DFT results

B₄CaRe (Pbam, No. 55) / r2SCAN / shear modulus 193 GPa / Young's modulus 443 GPa
orthorhombic CuO₂Sr / r²SCAN+U with independent particles and r²SCAN+U's gap / electronic permittivity by independent particles 5.24 / absorption coefficient at 589 nm 33.61 per μm / limiting solar efficiency of a film 50 nm thick 17.9 %